Calculated properties

When the (31-1) surface of TiPdAu3 [Cm] is calculated with r2SCAN, the γ_surf is 1.4 J/m^2.
We ran r2SCAN on a Co₇Ge₃(100) slab [C2/m, #12] and found that its γ_surf is 1.7 J/m^2.
When a Tl₂Ni₂O₇(100) slab [Fd-3m, #227] (no spin) is calculated with r2SCAN (remark: may be polar), the γ_surf is 1.5 J/m^2.
We ran r2SCAN on a Sm₂CrNiSi₄(011) slab [Pmmn, #59] and found that its γ_surf is 1.5 J/m^2.
When a KCuTe(21-30) slab [P6₃/mmc, #194] is calculated with r2SCAN+rVV10, the γ_surf is 0.5 J/m^2.
We ran r2SCAN on a Ca₂TaWO₆(112) slab [P2₁/c, #14] and found that its γ_surf is 1.4 J/m^2.
When a K₂NiP(11-20) slab [P-6m2, #187] (no spin) is calculated with r2SCAN, the γ_surf is 0.4 J/m^2.
We ran r2SCAN on a Ni₅N(110) slab [I4/m, #87] (no spin) and found that its γ_surf is 2.1 J/m^2.
When a NdTh₂Sb₃Te(130) slab [Cc, #9] is calculated with r2SCAN+rVV10, the γ_surf is 1.1 J/m^2.
When a Mn₄GaGe(10-10) slab [P-6m2, #187] is calculated with r2SCAN, the γ_surf is 1.4 J/m^2.
When a (NO₂)Cu₂F₅(20-1) slab [C2/c, #15] is calculated with r2SCAN+rVV10, the γ_surf is 0.5 J/m^2.
When a Mg₂MoCr₃C₂(0001) slab [P6₃/mmc, #194] is calculated with r2SCAN, the γ_surf is 1.4 J/m^2.
When a L12 Mn₃Ir(221) slab is calculated with r2SCAN, the γ_surf is 2.1 J/m^2.
We ran r2SCAN on the (310) surface of MnAl12 [Im-3] and found that its γ_surf is 1.2 J/m^2.
We ran r2SCAN on a Ca₃TbAlTi₃O₁₂(010) slab [Pc, #7] and found that its γ_surf is 1.4 J/m^2.
We ran PBEsol on a SrLa₃Ni₂N₄(010) slab [Amm2, #38] and found that its γ_surf is 0.8 J/m^2.
We ran r2SCAN+rVV10 on a PbF₃(100) slab [Fm-3m, #225] (remark: perhaps lowered by a distortion) and found that its γ_surf is 0.7 J/m^2.
We ran r2SCAN on a TaReOsAl(331) slab [F-43m, #216] and found that its γ_surf is 3.2 J/m^2.
When a MnFe₆(30-31) slab [P-6m2, #187] is calculated with r2SCAN, the γ_surf is 2.1 J/m^2.
When a LuFe₃(10-11) slab [R-3m, #166] is calculated with r2SCAN, the γ_surf is 1.9 J/m^2.
We ran r2SCAN on a SiB₅C(100) slab [C2/m, #12] (remark: may be polar) and found that its γ_surf is 2.6 J/m^2.
We ran r2SCAN on the (11-2) surface of Pb2ScOsO6 [C2/m] and found that its γ_surf is 1.1 J/m^2.
When the (10-3) face of I₂O₅ (iodine pentoxide) [P2₁/c, #14] is calculated with r2SCAN, the γ_surf is 0.3 J/m^2.
When a Ba₂Sb₂Te₅(010) slab [P2₁/c, #14] is calculated with r2SCAN, the γ_surf is 0.3 J/m^2.